{"formula": "polar orthorhombic (Pca21) ZrO2 with Tm on 18.8% of the cation sites and compensating vacancies on 4.69% of the O sites", "case": "stress-free, one quasi-random Zr26Tm6O61 cell, single domain, axis 1 the long one and 3 along the polarization as counted from fluorite", "xc": "r2SCAN+rVV10", "remark": "not checked against measurements; the polar phase is strongly distorted; functionals disagree widely", "piezoelectric constant d33 [pm/V]": 0.1, "piezoelectric constant d33,f of a clamped film (along c) [pm/V]": -0.20}
{"formula": "polar orthorhombic (Pca21) Hf0.5Zr0.5O2 with N on 3.12% of the anion sites and compensating vacancies on 1.56% of the O sites", "case": "stress-free, one quasi-random Hf16Zr16O61N2 cell, single domain, axis 1 the long one and 3 along the polarization as counted from fluorite", "xc": "r2SCAN meta-GGA", "remark": "not checked against measurements", "piezoelectric constant d33 [pm/V]": -1.0, "piezoelectric constant d31 [pm/V]": -3.0, "piezoelectric constant d32 [pm/V]": -2.2, "piezoelectric constant d15 [pm/V]": -2.7, "piezoelectric constant d24 [pm/V]": 7.6, "piezoelectric constant d33,f of a clamped film (along c) [pm/V]": -2.52}